Calculated properties

| Compound | Space group | Case | Functional | Remark | Result |
|---|---|---|---|---|---|
| HfNbAg(1 0 0) | #129 | 8.5 Å slab | LDA | - | computed VBM–CBM gap 0.00 eV |
| MnC4N6 | #136 | substitutional phosphorus on the nitrogen site (P_N) (next to 1 C), substitution level 1/24 | HSE06 | not the ground state | computed largest eigenvalue gap in the neighborhood of the Fermi level 3.709 eV; computed gap between the highest occupied and lowest unoccupied levels 3.709 eV; total spin moment m_s of the cell 20 Bohr magnetons; max. atomic spin moment m_s 4.449 Bohr magnetons |
| Cd6ZnS2Se5 | #160 | neutral cadmium vacancy (V_Cd) (site 5 of 6), supercell of 42 atoms | r²SCAN | - | mean radial displacement of the defect's first coordination shell (positive outward) -0.086 Å; largest host-atom relaxation distance 0.258 Å |
| wurtz-stannite Ag2CdSiS4 | - | substitutional germanium on the silicon site (Ge_Si), substitution level 1/4 | GGA-PBEsol | - | substitution energy 0.98 eV |
| Sr3Lu4O9 | #146 | - | GGA-PBEsol | - | unit-cell parameter a 5.830 Å; unit-cell edge length c 24.60 Å |
| Rb2TlBr3 | Immm | (001) surface, 7.2 Å film | HSE06 | - | computed minimum direct band gap 4.395 eV |
| BaLa2O4 | #227 | substitutional yttrium on the lanthanum site (Y_La), substitution level 1/8 | HISS | - | computed largest eigenvalue gap in the neighborhood of the Fermi level 5.481 eV; computed gap between the highest occupied and lowest unoccupied levels 5.481 eV |
| LaHBr2 | P63/mmc | sheet, 2 layers | r2SCAN+D3(BJ) | - | ionization potential (IP) 7.44 eV |
| Al3As2Sb | Pmn21 | - | LDA | - | electron band mass 0.35 m0 |
| CdSnPSb | #24 | substitutional vanadium on the tin site, substitution level 1/8 | LDA | doubtful: it includes the strain energy of another functional's geometry | substitution energy 0.94 eV |
| TiTaWAl | #216 | - | r²SCAN | - | avg. Fermi velocity v_F 1.828 10⁵ m/s |
| Zr2VTe6 | - | neutral Te vacancy (next to 3 Zr) in a sheet, 27-atom cell | HISS | doubtful | total spin moment m_s of the cell 5.974 Bohr magnetons |